Computed values

compound & symmetry & case & functional & remark & result \\
\hline
FeB-type HfSi & - & - & HSE06 & not checked against measurements & ballistic conductance per area (across the (111) plane) 0.231 ×10¹⁵ S/m²; ballistic conductance per area (mean over all planes) 0.227 ×10¹⁵ S/m² \\
vacancy-compensated Y-doped Pca2₁ Hf$_{0.25}$Zr$_{0.75}$O$_{2}$, Y on 12.5% of cation sites and vacancies on 3.12% of O sites & - & stress-free, one Zr$_{21}$Hf$_{7}$Y$_{4}$O$_{62}$ SQS, monodomain, 1 = long axis, 3 = polarization direction with fluorite as the nonpolar reference & r2SCAN+rVV10 & not checked against measurements; a more distorted form of the stress-free polar phase is lower & elastic constant C11 344 GPa; elastic constant C22 382 GPa; elastic constant C33 368 GPa; elastic constant C23 133 GPa; elastic constant C13 114 GPa; elastic constant C12 146 GPa \\
monoclinic O$_{2}$Zr & P2$_{1}$/c & complex formed by substitutional lanthanum on the zirconium site and hydrogen in an interstitial position, charge 0, C1 symmetry, local vibrational mode: the highest of 2, mainly a stretch of O-H & RPBE at r2SCAN's lattice & the structure may be metastable in r2SCAN; rough, as the stretch pulls hard on its neighbours & harmonic wavenumber 3239 cm-1 \\
non-crystalline In–Ga–Zn oxide with [In]:[Ga]:[Zn] = 2:2:1 & - & O atom (bonded to 4 In at 2.09 to 2.22 Å), defect-free quenched configuration #8 & LAK on r2SCAN geometries & such values missed their lab check; a learned potential made the glass & quadrupole coupling C_Q of ¹⁷O 1.17 MHz \\
4-layer stack of BN in Ab Bc Cb Bc stacking & - & stacking order: bottom → top, anions: uppercase & rev-vdW-DF2 with spin-orbit coupling & not checked against measurements & mean electrostatic potential at layer 2's atoms minus layer 1's (from the bottom) 160.8 mV; mean electrostatic potential at layer 3's atoms minus layer 2's (from the bottom) 4.5 mV; mean electrostatic potential at layer 4's atoms minus layer 3's (from the bottom) -28.2 mV \\
a-InGaZnO$_{4}$ (cooling rate 3 K/ps) & - & O atom (bonded to 2 In and 1 Zn; 3.06 Å from the defect) at an O vacancy (charge +2; the missing O was bonded to 1 In, 1 Ga and 1 Zn; nearest metals Ga at 2.2 Å, In at 2.3 Å, Zn at 2.3 Å, Zn at 2.7 Å and Zn at 3.2 Å) & HSE06 on r2SCAN geometries & such values missed their lab check; a learned potential made the glass & quadrupole coupling C_Q of ¹⁷O 4.83 MHz \\
gas-phase dissociative attachment (e + AlCl2(OSiH3) → SiH3O⁻ + AlCl2) & - & - & CCSD(T)//ωB97X-D3(BJ) & not checked against measurements & thermochemical threshold energy at 0 K 2.55 eV \\
amorphous SiO$_{2}$ with one OH group per six Si atoms (Si$_{36}$O$_{75}$H$_{6}$ model) & - & one He atom, single-cell bottleneck, center-to-nearest-atom distance 2.49 Å in the pristine glass, closest approach 2.55 Å between He and O, evaluated at the transition state & r2SCAN+rVV10 & the glass is a bond-switching model & harmonic wavenumber of the guest with the glass held still (highest mode) 320 cm-1; harmonic wavenumber of the guest with the glass held still (2nd highest mode) 170 cm-1 \\